Computed values

Within a mean-field microkinetic model on rev-vdW-DF2 (worse than guessing on published processes), the (EtCp)Ir(CHD)/O3/H2 thermal ALD process for Ir on Ir(211) (doses: 10 Pa for 2 s then 100 Pa for 10 s then 100 Pa for 10 s, with 5 s purges, chd: 1,3-cyclohexadiene) (remark: this model missed its lab check; every site acts as a step edge in the model; the precursor already loosens a ligand as it lands; the model has no sink for the precursor's carbon, so any that stays limits growth; by-products leave only because the model's crowding weakens their binding; self-limited growth) is found to have a net GPC (Ir, 300 °C) of 0.37 atoms/nm².